{"formula": "ordered Ta0.2Nb0.8N", "sg": "R-3m, #166", "case": "1.5 GPa", "xc": "MACE-MPA-0 (machine-learned potential)", "atomic volume [Å³ per atom]": 11.0}
{"formula": "CuPd4Pt3", "sg": "I4/mmm, #139", "case": "15 GPa", "xc": "CHGNet 0.3.0 (machine-learned potential)", "atomic volume [Å³ per atom]": 14.1}
{"formula": "Mn3FeCo4", "sg": "P4/mmm", "xc": "DFT-PBEsol", "atomic volume [Å³ per atom]": 11.1}
{"formula": "As2SSe2", "sg": "C2/m, #12", "case": "1 GPa", "xc": "PET-OMAD-S+D3(BJ) (machine-learned potential)", "atomic volume [Å³ per atom]": 20.2}
{"formula": "Cu9Pd2Pt", "sg": "P4/mmm, #123", "xc": "PET-OMat-S (machine-learned potential)", "atomic volume [Å³ per atom]": 12.8}
{"formula": "SnBi4S7", "sg": "Cm", "case": "-4.5% uniaxial strain along [100]", "xc": "DFT-r2SCAN", "atomic volume [Å³ per atom]": 26.0}
{"formula": "Cd4HfIr5", "sg": "P4/mmm, #123", "xc": "DFT-PBEsol", "atomic volume [Å³ per atom]": 16.4}
{"formula": "CoV5", "sg": "Cmmm, #65", "case": "(001)-plane biaxial strain: +1.5%", "xc": "MEAM (force field)", "atomic volume [Å³ per atom]": 13.2}